DFT results

optB86b-vdW on r2SCAN geometries run on TaC (#225), tin on the carbon site, chemical-potential range limited by precipitation of the pure elements or by vacancies forming spontaneously, without other compounds as competing phases (remark: not checked against measurements) finished: Sn impurity formation energy in the Ta-rich limit, referenced to bulk Sn = 7.81 eV, Sn impurity formation energy in the C-rich limit, referenced to bulk Sn = 8.40 eV
LAK on r2SCAN geometries run on Ga-Zn-O in the amorphous phase (Ga:Zn at. ratio 5:1), Ga atom (bonded to 4 O at 1.84 to 1.88 Å) (the lower in coupling of 2 such), pristine, quenched model 3 (remark: such values missed their lab check; a learned potential made the glass) finished: C_Q (e²qQ/h) of ⁷¹Ga = -8.3 MHz
harmonic transition-state theory on rev-vdW-DF2 run on reaction Ti(HN(CH3)2)(N(CH3)2)2CpN* → Ti(N(CH3)2)2CpN* + HN(CH3)2* on N/Ti-terminated TiN(100) (remark: this method missed its lab check on barriers; only an estimate, as no saddle converged) finished: log10(k_1/s⁻¹), forward step, T = 200 °C = 9.4, log10(k_1/s⁻¹), forward step, T = 300 °C = 9.9, log10(k_1/s⁻¹), forward step, T = 400 °C = 10.3, base-10 logarithm of the per-site reverse rate constant in s⁻¹ at 300 °C and unit coverages = 0.3
LAK + defect scattering theory run on NbSi2 (#180), pair made of the boron interstitial and a niobium vacancy, in a hole beside the vacant site (remark: not checked against measurements) finished: isotropic average of the dilute-limit defect resistivity per at.% = 80.8 μΩ cm per at.%
r2SCAN+rVV10 run on amorphous MgSiO3, reaction Si-O + HBr → Si-Br + H-O of one molecule with one Si-O bond, at one 1.61 Å bond picked as typical, with the attacked Si bonded to 4 O, and the leaving O to 1 Si and 2 Mg at angles of 112° and 125° to the bond (remark: this method missed its lab check on reaction energies; a learned potential made the glass; other bonds change too; the search is unsure in glasses with a metal; the molecule splits at another bond first; counted from a lower form of the glass) finished: energy change on reaction, starting from the free gas and the gas-free glass (negative when favoured) = 1.29 eV
r2SCAN on HSE06 geometries run on 4H-SiC, silver interstitial, 4H polytype, charge 0, spin 1/2, about Cs symmetry, nucleus: Ag with 5 C at 2.00 to 2.44 Å and 5 Si at 2.15 to 2.46 Å, part of the defect, 2.15 Å from the atom with the most spin (remark: this charge is never the stable one) finished: Voronoi atomic spin population ρ = 0.015 electrons
r2SCAN with semicore states run on In-Zn-O in the amorphous phase (In:Zn at. ratio 1:5), O atom (bonded to 1 In and 3 Zn at 1.96 to 2.14 Å), pristine, quenched model 5 (remark: such values missed their lab check; a learned potential made the glass) finished: ¹⁷O NMR quadrupolar coupling parameter C_Q = 1.85 MHz
r2SCAN on HSE06 geometries run on α-quartz SiO2, pair made of zirconium on the silicon site and the copper interstitial, charge 0, spin 1/2, about C1 symmetry, nucleus: O with 1 Si at 1.59 Å and 1 Zr at 1.94 Å, 4.05 Å from the atom with the most spin (remark: this charge is never the stable one; in a test radical the isotropic part was over 25% off the all-electron value) finished: ¹⁷O hyperfine coupling (A_xx + A_yy + A_zz)/3 = -13.7 MHz, anisotropic ¹⁷O hyperfine coupling constant b (A∥ = a + 2b) = -0.92 MHz